[DFT (PBEsol)] cubic FrCsBaSrF6 [F-43m]: mean electronic dielectric constant ε∞ = 2.333, static refractive index n(0) averaged over directions = 1.528, optical birefringence (extraordinary minus ordinary) = 0.000
[HSE06 hybrid DFT] Ca4O3S [I-42m], at 12 GPa: computed direct band gap = 5.303 eV
[r²SCAN-L] trigonal Zr2N [P-31m]: computed band gap Eg = 0.0 eV
[PET-OMat-S (machine-learned potential)] tetragonal Ti6Ni4InGa [I4/mmm]: volume = 15 Å^3/atom
[DFT-LDA] tetragonal AlB4N5 [I-4m2]: computed direct band gap = 3.671 eV
[DFT (PBEsol)] tetragonal Ti2PtSi2 [P4/mbm]: N(E) within ~0.2 eV of EF = 0.617 states/eV per atom, Voigt–Reuss–Hill shear modulus = 105.3 GPa, VRH Young's modulus = 265.0 GPa, elastic stiffness constant C11 = 343.3 GPa, elastic stiffness constant C12 = 131.9 GPa, elastic stiffness constant C13 = 125.6 GPa
[PET-OMat-S (machine-learned potential)] Ru3Zn [P-6m2], +1% biaxial strain in the (10-10) plane (remark: without LO-TO splitting): top zone-centre optical mode = 275 1/cm
[DFT (PBEsol)] hexagonal FrLuO2 [P6_3/mmc]: hole conductivity effective mass (directional harmonic mean) = 0.783 m_e, Voigt–Reuss–Hill shear modulus = 46.47 GPa, VRH Young's modulus = 119.3 GPa, elastic stiffness constant C11 = 204.3 GPa, elastic stiffness constant C12 = 59.25 GPa